Computed values

Within PBEsol ΔSCF on r2SCAN+rVV10 geometries, a surface Ga atom (bonded to 3 O, and to Cl of the adsorbate; 0.2 Å below the adsorbate-free surface's top heavy atom; one of 2 alike) beside reacted BCl3 (split into BCl2 (on Ga and O) and Cl (on Ga)) on bare (010) β-Ga2O3 (0.73 nm⁻² coverage) (remark: its lab check passed, but had no case like this; the surface is metastable, as it has a lower form; other products may be lower) is found to have a core-level Ga 2p3/2 binding-energy shift (relative to the substrate's own line) of 0.13 eV.